Simulation summary

Crystal; Symmetry; Functional; Result
Y4AgSe3; Cmmm; r2SCAN meta-GGA; "Re(ε) at 633 nm -0.91; imaginary relative permittivity (2nk) at 633 nm 11"
CaMo2Si2C; P4/mmm; r2SCAN meta-GGA; "ε_2 at 3 eV excluding the intraband (Drude) term 11; ε_2 at 5 eV excluding the intraband (Drude) term 9.2"
Al2ZnCl8; C2/m; r²SCAN+rVV10; "number of electrons in occupied 3d states per Zn atom 10; occupied Zn 3d band center relative to the valence band maximum -5.19 eV; number of electrons in occupied 3p states per Al atom 1.5; number of electrons in occupied 3p states per Cl atom 5.5; occupied Cl 3p band center relative to the valence band maximum -1.61 eV"
VNb2Sr3O9; P-3m1; r²SCAN+U; "shortest Nb–O distance 1.93 Å; shortest V–O distance 2.03 Å; shortest Sr–O distance 2.82 Å"
LaScAu; P4/nmm; r2SCAN meta-GGA; "avg. Bader vol. (La) 27.6 Å³; avg. Bader vol. (Sc) 12.6 Å³; avg. Bader vol. (Au) 39.4 Å³"
AuAgLa2; Pm; r2SCAN meta-GGA; density of electronic states at ε_F 0.65 per eV per atom
Mo2Nb2Zr; Cmcm; r2SCAN meta-GGA; "reflectivity at 450 nm 55 %; reflectivity at 550 nm 59 %; reflectivity at 633 nm 62 %; reflectivity at 650 nm 62 %"
Hg2Cr2O8·H2O; C2/c; r²SCAN+rVV10; "electron effective mass for density of states calculations 8.4 m₀; N_c at 300 K 6.1e+20 per cm³; energy separation between the two lowest conduction bands 0.04 eV; effective hole mass 4.8 m₀; hole DOS mass m_dh 7.9 m₀; effective density of states in the valence band at 300 K 5.6e+20 per cm³"